Computed values

Crystal & Symmetry & Method & Result & expt. \\
\hline
orthorhombic Ca2MnFeO5 & Pnma & r2SCAN+U+rVV10 fit to orders, Monte Carlo & Néel temperature from energy mapping 319 K & Néel temperature 407 K (brownmillerite, approximate; short-range order persists to 500 K) \\
C49 HfSi2 & Cmcm & GGA-PBE & total magnetic moment per atom 0.00 μ_B/atom & - \\
tolbachite (cupric chloride) & - & r2SCAN meta-GGA & total magnetic moment per atom 0.00 μ_B/atom & - \\
Cs2Ni2CrS4 & Cmcm & GGA-PBE & formation energy per atom -0.77 eV per atom & - \\
TaMnB & P-62m & r2SCAN meta-GGA & total magnetic moment per atom 0.00 μ_B/atom & - \\
orthorhombic Pd5PtBi4 & Pmm2 & r2SCAN meta-GGA & crystallographic density D_x 12.73 g/cc; formation energy ΔE_cp relative to the most competing phases 61 meV per atom; cohesive energy of the solid 3.75 eV per atom; Fermi-level density of states 0.45 per eV per atom & - \\
Sc3Mn2Ge3 & Cmcm & GGA-PBE & crystallographic density D_x 5.46 g/cc; formation energy ΔE_cp relative to the most competing phases 25 meV per atom; cohesive energy of the solid 4.52 eV per atom; Fermi-level density of states 0.78 per eV per atom & - \\
orthorhombic GdFe3NiB4 & Pmn2_1 & r2SCAN meta-GGA & formation energy per atom -0.29 eV per atom & - \\